Simulation summary

With LDA, we obtain for ordered Zr0.75Ti0.25S2 in No. 166 (remark: doubtful: the cell and its end members may not have kept one structure) a formation energy referenced to the Fd-3m phases of TiS2 and ZrS2 of 10.82 meV per atom.